DFT results

| Formula | Symmetry | Case | Method | Remark | Result |
|---|---|---|---|---|---|
| Ge1 S3 Si1 | P21/c, monoclinic | - | r2SCAN+rVV10 | - | out-of-plane distance between a layer's outermost nuclei 6.84 Å; layer-to-layer distance in the crystal 6.74 Å; nearest atom-pair distance across the interlayer gap 3.63 Å |
| Ba1 Si2 Sr2 Zn2 | R-3m, rhombohedral | - | r2SCAN+rVV10 | - | computed energy gap 0.00 eV |
| O5 S2 Tb2 Ti2 | I4/mmm, tetragonal | oxygen-site nitrogen, on the 8g position, fractional coordinates 0, 0.5, 0.1 | DD-RSH-CAM | further charges may be stable; 4f levels left out | E(0/-) - E_VBM 0.25 eV; E_CBM - E(0/-) 2.37 eV |
| hexagonal Ga2S3 | P61 | (11-20) surface, ending in Ga5S9 over Ga, from the bulk band edges | r2SCAN meta-GGA | - | electron affinity χ 4.26 eV |